[r2SCAN+U shifted to the HSE06 gap] TiVO4 (C2/m): long-wavelength refractive index = 2.23, electronic dielectric constant = 4.99, optical constant n at 589 nm = 2.34, long-wavelength birefringence = 0.130, birefringence at a wavelength of 589 nm = 0.125, Abbe's number = 12
[r2SCAN+rVV10 shifted to the HSE06 gap] Tl2TiBr5Cl (I4mm): long-wavelength refractive index = 2.28, electronic dielectric constant = 5.19, optical constant n at 589 nm = 2.48, long-wavelength birefringence = 0.004, birefringence at a wavelength of 589 nm = 0.008, photon energy hν at the 1 per micron onset of direct absorption = 2.59 eV